{"compound": "zinc-blende AlAs", "space_group": "F-43m, No. 216", "method": "r2SCAN", "calculated energy gap [eV]": 1.82, "experiment": "band gap = 2.16 eV (approximate)"}
{"compound": "trigonal In2Ga6Se5S3", "space_group": "P3m1, No. 156", "system": "at 0.5 GPa", "method": "HSE06@PBE", "calculated energy gap [eV]": 1.47}
{"compound": "Mn2AsBr", "space_group": "P3m1", "system": "at 4 GPa", "method": "rVV10", "calculated energy gap [eV]": 0.00}
{"compound": "rhombohedral NaLiBi2O6", "space_group": "R3, No. 146", "method": "PBE0", "calculated energy gap [eV]": 2.25}
{"compound": "monoclinic Al2PAs", "space_group": "Cm, No. 8", "method": "HSE06@PBE", "calculated energy gap [eV]": 2.19}
{"compound": "rhombohedral BiAlO3", "space_group": "R3c, No. 161", "system": "at 5 GPa", "method": "AM05", "calculated energy gap [eV]": 2.80}
{"compound": "tetragonal FeS", "space_group": "P4/nmm, No. 129", "system": "at 2 GPa", "method": "LAK", "remark": "doubtful", "calculated energy gap [eV]": 0.00, "experiment": "FeS (P-62c): band gap = 0.1 eV (p-type)"}
{"compound": "tetragonal AlIn2GaAs4", "space_group": "P-42m, No. 111", "system": "[001] axis strained uniaxially by -0.8%", "method": "HSE06@PBE", "calculated energy gap [eV]": 1.01}